First-principles data

HgP (space group C2/m) by r²SCAN => compression modulus 29 GPa